Simulation summary

[DFT (LDA)] NaAsS2 (space group No. 15): hole mass (harmonic mean over directions) = 1.520 m_e
[DFT-PBEsol] GaAlSTeSe (space group P1): hole mass (harmonic mean over directions) = 0.424 m_e, shear modulus (Hill average) = 18.91 GPa, Young's modulus (Hill average) = 46.61 GPa, highest zone-centre vibration of the computed cell = 461.0 cm⁻¹, energy of mixing from GaAlSSe2 and GaAlSTe2 in the Cc structure = 7.446 meV/atom, Poisson's ratio (Hill average) = 0.233
[rVV10] SnCl2 (stannous chloride) (space group No. 12), sheet, 2 layers (remark: doubtful): hole mass (harmonic mean over directions) = 1.705 m_e
[DFT (LDA)] ZnHgBeTe3 (space group No. 44): hole mass (harmonic mean over directions) = 0.141 m_e
[DFT (LDA)] ordered CdGe0.5Si0.5P2 (space group No. 82): hole mass (harmonic mean over directions) = 0.251 m_e, shear modulus (Hill average) = 41.46 GPa, Young's modulus (Hill average) = 107.0 GPa, elastic constant C11 = 127.5 GPa, elastic constant C12 = 64.52 GPa, elastic constant C13 = 67.80 GPa
[DFT-r2SCAN] CrPS3Te (space group No. 12), sheet, 1 layer: hole mass (harmonic mean over directions) = 1.620 m_e, largest spin moment on one atom = 2.889 μB
[DFT-PBEsol] CuKSiC (space group No. 99) (remark: doubtful: the gap is so narrow that the bands may be inverted): hole mass (harmonic mean over directions) = 0.797 m_e
[rVV10] ThOHCl (space group R-3m), sheet, 3 layers: hole mass (harmonic mean over directions) = 2.557 m_e
[SG4] FeMgRbCsH6 (space group No. 156) (remark: doubtful): hole mass (harmonic mean over directions) = 8.746 m_e
[WC] ordered Mg0.5Zn0.25Cd0.25Te0.125S0.125Se0.75 (space group No. 8): hole mass (harmonic mean over directions) = 0.792 m_e
[r²SCAN+D3(BJ)] ordered BaTe0.25Se0.75S (space group No. 8): hole mass (harmonic mean over directions) = 0.631 m_e, energy of mixing from BaSeS and BaTeS in the Cmcm structure = 2.389 meV/atom
[DFT-r2SCAN] AlGa5P2As4 (space group No. 8): hole mass (harmonic mean over directions) = 0.203 m_e
[r²SCAN+D4] CuS2C2O6F6 (space group P-1), sheet, 2 layers: hole mass (harmonic mean over directions) = 2.655 m_e, largest spin moment on one atom = 0.756 μB
[MGGAC] ordered LaP0.25As0.75 (space group No. 65) (remark: doubtful: the gap is so narrow that the bands may be inverted): hole mass (harmonic mean over directions) = 0.305 m_e
[r²SCAN+rVV10+SOC] Mo3S2SeTe3 (space group No. 8): hole mass (harmonic mean over directions) = 1.137 m_e
[DFT-PBEsol] ordered InTa0.75Nb0.25O4 (space group No. 5) (remark: doubtful): hole mass (harmonic mean over directions) = 3.000 m_e
[DFT (LDA)] ScLa3H4I8 (space group No. 44): hole mass (harmonic mean over directions) = 2.270 m_e
[DFT-PBEsol] PbSr4S5 (space group No. 87): hole mass (harmonic mean over directions) = 0.412 m_e, shear modulus (Hill average) = 32.77 GPa, Young's modulus (Hill average) = 81.94 GPa, elastic constant C11 = 115.6 GPa, elastic constant C12 = 29.54 GPa
[DFT-PBEsol] Ga3Al3PAs5 (space group No. 146): hole mass (harmonic mean over directions) = 0.203 m_e, median energy of the optical transitions = 3.974 eV
[r²SCAN+rVV10] NiC4N2H8O4 (space group No. 12), sheet, 1 layer (remark: doubtful): hole mass (harmonic mean over directions) = 1.106 m_e
[MS1] BiPbFr (space group No. 44) (remark: doubtful): hole mass (harmonic mean over directions) = 0.602 m_e
[DFT-PBEsol] HfMgN2 (space group No. 156) (remark: doubtful): hole mass (harmonic mean over directions) = 0.502 m_e
[rVV10] WSSe (space group No. 6), sheet, 1 layer: hole mass (harmonic mean over directions) = 0.449 m_e
[TM] Sb2STe2 (space group R-3m), sheet, 1 layer: hole mass (harmonic mean over directions) = 0.246 m_e